Calculated properties

[PBEsol] La2Se2S (space group P-3m1) (remark: doubtful: it relaxed to a cell whose proportions differ from the given one's by over 8%): bulk elastic modulus = 58 GPa
[PET-OMAD-S (machine-learned potential)] cubic SrF2 (space group Fm-3m), at 12 GPa: bulk elastic modulus = 127 GPa; vs lab value: SrF2 (Fm-3m) at ambient pressure: bulk modulus 69.9 GPa (300 K, from single-crystal elastic constants)
[PBEsol] zinc oxide (ZnO) (space group F-43m): bulk elastic modulus = 147 GPa; vs lab value: ZnO (hexagonal, P63mc): bulk modulus 143 GPa (polycrystal, 293 K)
[PBEsol] Cu3Rh (space group Pm-3m): bulk elastic modulus = 194 GPa